Computed values

Compound; Symmetry; Method; Result; lab value
rock-salt lithium bromide; Fm-3m; GGA-PBE; "top Γ-point phonon frequency ν_max with the long-range dipole-dipole (LO-TO) correction 321 cm^-1; Γ-point LO phonon wavenumber 321 cm^-1"; zone-centre LO phonon 325 cm⁻¹ (NaCl type, infrared reflectivity oscillator fit)
scheelite-type barium molybdate; -; GGA-PBEsol; ε_∞ 3.67; -
ruthenium dioxide; P4_2/mnm; optB88-vdW; formation energy from the elements -1.27 eV atom⁻¹; formation enthalpy -305 kJ/mol
karelianite (vanadium sesquioxide); -; optB86b-vdW; "elastic constant C33 357 GPa; elastic constant C44 137 GPa; elastic constant C66 85.6 GPa"; C33 316 GPa (high-temperature metallic phase, 298 K), C44 80 GPa (trigonal, single crystal, 293 K, ultrasonic)